With HSE06 hybrid DFT, we obtain for a vacancy on the nitrogen sublattice adjacent to a tin-for-gallium substitution in GaN (charge +1, spin 1/2, about C1 symmetry, nucleus: Ga with 4 N at 1.93 to 1.95 Å, 6.51 Å from the atom with the most spin) (remark: the isotropic part lacks core polarization) a ⁶⁹Ga A-tensor eigenvalue of least magnitude of 45.2 MHz, an intermediate-magnitude principal value of the ⁶⁹Ga hyperfine tensor of 45.4 MHz and a principal value of A(⁶⁹Ga) with the greatest magnitude of 52.0 MHz.